DFT results

formula, space group, system, method, ionization potential [eV]
Zn2PI, P3m1, "(11-20) surface, 6.0-Å-thick slab", GGA-PBEsol, 5.59
ordered Sc0.5In0.5N, P3m1, "(11-20) surface, 5.3-Å-thick slab", GGA-PBEsol, 4.49
VPtSi, -, "(110) film, about 8 Å thick (on the ordered crystal's own axes), with Pb for the outermost Si", GGA-PBE, 4.42
Mg2ZnCl6, C2/m, "nanosheet, 2-layer slab", r2SCAN+D3(BJ), 8.36